Simulation summary

We ran LAK on cubic Cs2CdPbBr6 [#225] (+2% biaxial (001) strain at constant perpendicular cell length) and found that its average electron effective mass is 0.30 m_0.

When monoclinic Cu2InAlO4 [#12] (+1% biaxial (001) strain at constant perpendicular cell length) is calculated with DFT-r2SCAN, the average electron effective mass is 0.52 m_0.

When trigonal Zn4SeTe3 [#156] is calculated with DFT-PBE, the average electron effective mass is 0.11 m_0.

We ran DFT (LDA) on trigonal LaYO3 [#164] (biaxially strained by -0.8% in the (0001) plane) and found that its average electron effective mass is 1.07 m_0.

We ran DFT-PBE on PbCd4Se5 [Imm2] and found that its average electron effective mass is 0.84 m_0.

We ran vdW-DF-cx on orthorhombic SnGe2SiO8 [#35] (biaxially strained by -2% in the (001) plane) and found that its average electron effective mass is 0.23 m_0.

We ran DFT-PBEsol on rhombohedral YLuO3 [#161] (ε_[11-20] = -1.5%, uniaxial) and found that its average electron effective mass is 0.44 m_0.

Measurements on unstrained TiO2 (anatase, I41/amd) find an electron mass of 1 m_e (smallest effective mass, slightly oxygen-deficient). We ran DFT-PBEsol on baddeleyite-type TiO2 [P21/c] (+0.8% biaxial strain in the (001) plane) (remark: doubtful) and found that its average electron effective mass is 1.84 m_0.

When hexagonal YAlO3 [P63/mmc] is calculated with DFT-PBE, the average electron effective mass is 0.41 m_0.

We ran GLLB-SC on ZrBr4 [P2/c] (remark: doubtful) and found that its average electron effective mass is 2.64 m_0.

When rhombohedral Pb2SnTiO6 [#160] is calculated with DFT-r2SCAN, the average electron effective mass is 1.00 m_0.

We ran DFT-PBEsol on trigonal AgAlS2 [#156] (remark: doubtful) and found that its average electron effective mass is 0.37 m_0.